Calculations on AuIn2 [Pnma] (+1.6% biaxial strain in the (100) plane) with AM05 yield a density of states within about 0.4 eV of the Fermi level of 0.396 states/eV per atom.
Calculations on C14 Co₃Nb₂Si with WC yield a density of states within about 0.4 eV of the Fermi level of 1.132 states/eV per atom.
With r²SCAN, we obtain for C₆H₁₂AgN₂O₈ [P1̄] a density of states within about 0.4 eV of the Fermi level of 0.097 states/eV per atom.
Calculations on Fe8GaC4 [I4/m] with r²SCAN yield a density of states within about 0.4 eV of the Fermi level of 0.683 states/eV per atom, a spin polarisation near the Fermi level of -64.86 % and a largest spin moment on one atom of 1.939 μB.
Calculations on In₈La₂SrBa₅ [I4/mmm] with SG4 yield a density of states within about 0.4 eV of the Fermi level of 0.739 states/eV per atom.
Calculations on Re₂Ba₆N₆O [R3̄] (biaxially strained by +0.8% in the (0001) plane) with r²SCAN yield a density of states within about 0.4 eV of the Fermi level of 0.486 states/eV per atom, a spin polarisation near the Fermi level of -11.62 % and a largest spin moment on one atom of 0.033 μB.
With PBEsol, we obtain for platinum manganese (MnPt) [Pmma] a density of states within about 0.4 eV of the Fermi level of 0.658 states/eV per atom and a largest spin moment on one atom of 3.692 μB. In the lab, MnPt (tetragonal, P4/mmm) shows an ordered moment of 4.3 μB (for Mn, 290 K).
Calculations on In₄Rh₆TiHf [Amm2] (biaxially strained by +1% in the (001) plane) with r²SCAN yield a density of states within about 0.4 eV of the Fermi level of 0.444 states/eV per atom, an energy relative to the unstrained cell of 2.081 meV/atom and a mean in-plane stress, positive in tension of 2.173 GPa.